Simulation summary

Crystal, Symmetry, Case, Method, Energy relative to the unstrained structure [meV atom⁻¹], Average in-plane stress (tensile positive) [GPa]
SiO2 (silicon(IV) oxide), Ima2, +2% biaxial strain in the (001) plane, WC, 5.199, 2.345